With r2SCAN+rVV10, we obtain for the band of the O-H stretch of weakly hydrogen-bonded OH bonded to Si (2 modes per cell) at the reacting site before the step O-H* + O-HfBr3* → (O)2HfBr2* + HBr (earlier: HfBr4 binds at O-H and loses Br as HBr) on amorphous SiO2 with 4.1 OH per nm² (1.5 nm² cell) (remark: not checked against measurements; one small patch, and a learned potential made the glass) a per-cell infrared absorption intensity for light polarized normal to the surface of 260 km/mol.